Within the Boltzmann equation for a metal (r²SCAN, scaled by Ziman's formula, with PBEsol's spin-orbit correction), TiW2Tc (space group F-43m, cubic) (spin-orbit: if heavy) is found to have a phonon-limited electrical resistivity at 77 K from the Ziman formula of 0.82 μΩ cm.